DFT results

crystal & space group & case & method & result \\
\hline
Sc2WCoOs4B2 & P4/mmm & - & r2SCAN & computed band gap E_g 0.00 eV \\
beryllium diphosphide & I41/amd & - & r2SCAN+rVV10 & net magnetization 0.00 μ_B/atom \\
CdIn2GeAs4 & I-4 & (0 0 1) surface & r2SCAN+rVV10 & surface energy σ 0.88 J m⁻² \\
PbTcO3 & Imma & - & HSE06 & net magnetization 0.00 μ_B/atom \\
Au2GaSi2 & P21/m & - & r2SCAN & crystallographic density D_x 8.92 g/cc; formation energy with respect to competing phases 27 meV/atom; E_coh 3.87 eV/atom; density of states at the Fermi energy 0.21 per eV per atom \\
Sr2Ni2O5 & Pbam & - & r2SCAN+U & net magnetization 0.22 μ_B/atom \\
Ir4GaAl2 & I4/mmm & - & r2SCAN & net magnetization 0.00 μ_B/atom \\
arsenic telluride & P31 & (11-25) surface & r2SCAN+rVV10 & surface energy σ 0.31 J m⁻² \\
FeCo2Si5 & R-3m & non-spin-polarized & r2SCAN & crystallographic density D_x 5.43 g/cc; E_coh 4.99 eV/atom; density of states at the Fermi energy 0.371 per eV per atom \\
Ge5Se4S & Cmcm & - & r2SCAN+rVV10 & crystallographic density D_x 4.57 g/cc; formation energy with respect to competing phases 31 meV/atom; E_coh 3.64 eV/atom; density of states at the Fermi energy 0.06 per eV per atom \\
Re4OsC & P-6m2 & - & r2SCAN & modulus of elasticity in shear 240 GPa; Young modulus 603 GPa \\
Na2SnOsO6 & P-1 & - & r2SCAN & formation enthalpy -1.56 eV/atom \\